Simulation summary

With r2SCAN, we obtain for Sc4CuGa (Cm) a quadrupole coupling size (Ga) of 31.5 MHz and a highest NQR line (Ga) of 16.7 MHz.
With r2SCAN, we obtain for BiSc(PO4)2 (P-3m1) a quadrupole coupling size (Sc) of 15.9 MHz, a highest NQR line (Sc) of 3.40 MHz, a field gradient Vzz (P) of -2.61 ×10²¹ V/m² and a field gradient's asymmetry (P) of 0.00.
Calculations on C36H28CuN2O2 (P-1) with r2SCAN+rVV10 yield a quadrupole coupling size (Cu) of 14.1 MHz, a highest NQR line (Cu) of 7.54 MHz, a field gradient Vzz (O) of 11.7 ×10²¹ V/m², a field gradient's asymmetry (O) of 0.73, a quadrupole coupling size (O) of 7.22 MHz and a highest NQR line (O) of 2.00 MHz.
Calculations on Cs2Be2O3 (P2_1/c) with r2SCAN yield a quadrupole coupling size (Be) of 1.54 MHz and a highest NQR line (Be) of 0.776 MHz.
Calculations on ZrCrPt6 (P4/mmm) with r2SCAN yield a quadrupole coupling size (Cr) of 7.40 MHz and a highest NQR line (Cr) of 3.70 MHz.
With r2SCAN, we obtain for BaMgNiGa2 (P4/mmm) a quadrupole coupling size (Mg) of 16.8 MHz, a highest NQR line (Mg) of 5.04 MHz, a field gradient Vzz (Ni) of -0.87 ×10²¹ V/m², a field gradient's asymmetry (Ni) of 0.00, a quadrupole coupling size (Ni) of 3.40 MHz and a highest NQR line (Ni) of 1.70 MHz.
Calculations on ZnIn2Ga6 (P2/m) with r2SCAN yield a quadrupole coupling size (In) of 119 MHz and a highest NQR line (In) of 18.5 MHz.
Calculations on CsCo2PuBr8 (R-3) with r2SCAN+U yield a quadrupole coupling size (Co) of 6.62 MHz and a highest NQR line (Co) of 1.42 MHz.